DFT results

Sc4RhGa3 [P4/mmm], (110) surface, 7.0 Å film
functional: PET-OMAD-S (machine-learned potential)
surface energy γ: 1.4 J m-2

MgScZnIn [F-43m]
functional: r²SCAN
a-axis lattice constant: 6.829 Å

PdTl2Cl6 [Fm-3m]
functional: PBEsol
volume: 25 Å³ per atom

MgWO4 [C2/c], sheet, 2 layers
functional: HSE06+D3
cleavage energy: 0.3 J m-2

MgPd2Ga [P4/mmm, No. 123]
functional: r²SCAN
a-axis lattice constant: 4.322 Å
unit-cell parameter c: 3.192 Å

Fe3PtPd2 (110) surface [Pmmm, No. 47], 8.7 Å thick film
functional: BEEF-vdW
remark: doubtful: it includes the strain energy of another functional's geometry
surface energy γ: 1.7 J m-2

Al7P2As5 [Imm2, No. 44], antimony-on-arsenic substitution (site 3 of 3), 1 of 10 replaced
functional: LAK
remark: doubtful: it includes the strain energy of another functional's geometry
energy of substitution: 1.1 eV

MgLa2GeO6 [R-3]
functional: CAM-B3LYP
computed widest DOS gap near the Fermi level E_F: 9.290 eV
computed energy gap between occupied and unoccupied states: 9.290 eV

Pt4Pd3Al [C2/m, No. 12]
functional: PBEsol
DOS near E_F (about ±0.4 eV): 0.942 states/eV per atom

TiV3 (001) surface [Cmcm, No. 63], 10.5 Å thick film
functional: PBEsol
surface energy γ: 2.4 J m-2

Ta4FeCo (100) surface [I422, No. 97], 6.0 Å thick film
functional: HISS
E_vac − E_F: 3.3 eV

AuAg5 [P-62m, No. 189]
functional: HSE06
computed energy gap: 0.0 eV

MnBiS2Cl [Pnma]
functional: TASK
remark: not the ground state
net magnetic moment μ: 1.0 μB per atom

V4Cr3Ir [P4/mmm, No. 123], hafnium-on-vanadium substitution, 1 of 16 replaced
functional: HSE06
remark: doubtful: it includes the strain energy of another functional's geometry
energy of substitution: 1.3 eV

TiMoC [R3m, No. 160], sulfur-on-carbon substitution (site 2 of 2), 1 of 8 replaced
functional: HSE06
DOS near E_F (about ±0.4 eV): 0.471 states/eV per atom

Cd4AsSe2I [I-42m, No. 121], chlorine-on-selenium substitution, 1 of 8 replaced
functional: r²SCAN
computed widest DOS gap near the Fermi level E_F: 0.810 eV
computed energy gap between occupied and unoccupied states: 0.000 eV